Simulation summary

- Zn2SeTe (No. 122): PBEsol+D3(BJ) (remark: doubtful: it includes the strain energy of another functional's geometry) formation energy -0.31 eV per atom
- KVBrCl5 (No. 44): SCAN (remark: doubtful: it includes the strain energy of another functional's geometry) formation energy -1.43 eV per atom
- Tl2Li3I5 (No. 12): HSE06 formation energy -1.16 eV per atom
- Sc3InO (No. 221): LAK formation energy -1.54 eV per atom
- Zr2VIn3 (No. 166): r2SCAN formation energy -0.20 eV per atom
- AsCrF6 (No. 148): r2SCAN formation energy -2.53 eV per atom
- Na4GaI3Cl2 (No. 8): r2SCAN formation energy -1.51 eV per atom
- K2HfBr6 (C2/m): r2SCAN formation energy -1.95 eV per atom
- Ti2InN (P63/mmc): r2SCAN formation energy -1.22 eV per atom
- GaAl2B2As5 (No. 160): MACE-MPA-0 (machine-learned potential) formation energy -0.03 eV per atom
- Ca2Cu3Sb (R-3m): PBEsol+SOC (remark: doubtful: it includes the strain energy of another functional's geometry) formation energy -0.26 eV per atom
- Ni5GeSi (P4/mmm): AM05 formation energy -0.42 eV per atom
- Cu2C4N2H4IBr (No. 1): r²SCAN+D3(BJ) formation energy -0.14 eV per atom
- V6Zn2C (I4/mmm): LDA (remark: doubtful: it includes the strain energy of another functional's geometry) formation energy -0.13 eV per atom
- CaAlNi4 (No. 216): PBEsol formation energy -0.24 eV per atom
- ScSb3Se4Te2 (No. 6): PET-OMat-S+D3(BJ) (machine-learned potential) formation energy -0.51 eV per atom
- MgWSe4 (C2/c): vdW-DF-cx formation energy -0.47 eV per atom
- LaScPt2 (No. 38): PBEsol formation energy -1.06 eV per atom
- Mg3Al2O6 (No. 160): RPA@r²SCAN formation energy -3.09 eV per atom
- Zn4SnSb (P4/mmm): revTPSS formation energy 0.18 eV per atom
- ZrV5W2 (I4/mmm): HSE06 formation energy 0.13 eV per atom
- RhCo2Sn (No. 123): MACE-MPA-0 (machine-learned potential) formation energy 0.00 eV per atom
- ZrCuGa (P-6m2): rev-vdW-DF2 formation energy -0.47 eV per atom
- W2Si3C5 (No. 156): MACE-MPA-0 (machine-learned potential) formation energy 0.09 eV per atom